Calculated properties

With DFT-PBE, we obtain for CSi4 (110) [C2/m, #12] (9.5 Å thick) a surface energy of 1.0 J m-2.
With PET-OMat-S (machine-learned potential), we obtain for hexagonal Si2V (0001) (8.4 Å thick) a surface energy of 2.0 J m-2.
Calculations on the (0001) surface of hcp Au [P63/mmc] (21.9 Å film) with EAM (force field) yield a surface energy of 0.8 J m-2. Experimentally, Au (Fm-3m) has a mean surface energy of 1.39 J/m² (at the melting point).
Calculations on the (11-20) surface of GaAlO3 [R3m] (10.8 Å film) with TPSS (remark: doubtful: it includes the strain energy of another functional's geometry) yield a surface energy of 1.4 J m-2.
With DFT-PBEsol, we obtain for Mg3STe2 (11-20) [P-3m1, #164] (6.0 Å thick) a surface energy of 0.7 J m-2.
With r2SCAN+D3(BJ)-ATM, we obtain for Al3Pt2 (10-10) [P-3m1, #164] (7.3 Å thick) a surface energy of 2.2 J m-2.
With DFT-PBE, we obtain for B20 NiSi (001) [P2_13, #198] (8.9 Å thick) (remark: doubtful: it includes the strain energy of another functional's geometry) a surface energy of 0.7 J m-2.
Calculations on Co (001) [Fm-3m, #225] (5.2 Å thick) with DFT-PBEsol yield a surface energy of 3.0 J m-2. When Co (Fm-3m) is measured, the mean surface energy is 2.282 J/m² (high temperature, near melting point).